First-principles data

compound & symmetry & system & method & result \\
\hline
wurtzite GaN & P63mc & Sn on Ga's site next to a vacancy of Ga, charge 0, spin 1, about Cs symmetry, nucleus: Ga with 4 N at 1.92 to 1.96 Å, 1.92 Å from the atom with the most spin, mean of 2 alike & r2SCAN on HSE06 geometries & nuclear quadrupole coupling constant (NQCC) of gallium-69 11.2 MHz; N↑ − N↓ in the atom's Voronoi cell -0.007 electrons \\
β-Ga$_{2}$O$_{3}$ & #12 & pair made of a beryllium-on-gallium substitution and a lithium interstitial, charge +1, spin 1/2, on the Ga site with 4 O at a mean 1.84 Å, about Cs symmetry, nucleus: Ga with 4 O at 1.82 to 1.89 Å, 4.25 Å from the atom with the most spin, mean of 2 alike & HSE06 hybrid DFT & nuclear quadrupole coupling constant (NQCC) of gallium-69 20.7 MHz; asymmetry parameter η 0.39; N↑ − N↓ in the atom's Voronoi cell 0.001 electrons; N$_{p}$↑ − N$_{p}$↓ in the atom's PAW sphere 0.001 electrons; atomic d spin population ρ$_{d}$ (PAW sphere) 0.001 electrons \\